Simulation summary

At the r2SCAN meta-GGA level, CrAu8Al2 (space group C2/m) shows a number of electrons in occupied 3d states per Cr atom of 5.0, a centre of gravity of the occupied Cr 3d states with respect to the Fermi energy of -1.47 eV, a number of electrons in occupied 5d states per Au atom of 9.7, a centre of gravity of the occupied Au 5d states with respect to the Fermi energy of -5.04 eV, a number of electrons in occupied 3p states per Al atom of 2.5 and a centre of gravity of the occupied Al 3p states with respect to the Fermi energy of -4.77 eV.
At the r2SCAN meta-GGA level, Er2Cu(SO4)2(TeO3)2 (space group P-1) (remark: 4f levels left out; 4f moments left out) shows a first-order pressure coefficient of the electronic gap of 35.8 meV/GPa, a calculated ∂E_g/∂(ln V) of -2.17 eV, a calculated volume deformation potential of the minimum direct band gap of -2.07 eV, a volume dependence of the magnetic moment, ∂ln m/∂ln V of -0.09 and a K of 60.7 GPa.